First-principles data

Q: What does r2SCAN shifted to the HSE06 gap give for Li3 Se3 Y1 (space group R-3)?
A: The long-wavelength refractive index is 2.22, the optical dielectric constant is 4.95, the refractive index at a wavelength of 589 nm is 2.34, the long-wavelength birefringence is 0.022, the birefringence at 589 nm is 0.030 and the Abbe number is 14.

Task: estimate the r2SCAN shifted to the HSE06 gap result for Ba2 Mg1 O6 Pu1 (space group Fm-3m).
Answer: long-wavelength refractive index 2.06, optical dielectric constant 4.22, refractive index at a wavelength of 589 nm 2.12, photon energy at which the direct absorption coefficient reaches 1 μm⁻¹ 2.87 eV, calculated excess of the optical onset over the energy gap 0.15 eV and photon energy at which the direct absorption coefficient reaches 10 μm⁻¹ 4.05 eV

Q: What does r2SCAN+rVV10 shifted to the HSE06 gap give for Br8 Pb1 Tc1 Tl2 (space group P2/m)?
A: The long-wavelength refractive index is 2.32, the optical dielectric constant is 5.38, the refractive index at a wavelength of 589 nm is 2.87, the long-wavelength birefringence is 0.267, the birefringence at 589 nm is 0.639 and the photon energy at which the direct absorption coefficient reaches 1 μm⁻¹ is 1.85 eV.

Task: estimate the r2SCAN+U+rVV10 shifted to the HSE06 gap result for Cl6 Mn1 Sr2 (space group P2_1/c).
Answer: long-wavelength refractive index 1.77, optical dielectric constant 3.12, refractive index at a wavelength of 589 nm 1.79, long-wavelength birefringence 0.018, birefringence at 589 nm 0.019 and Abbe number 46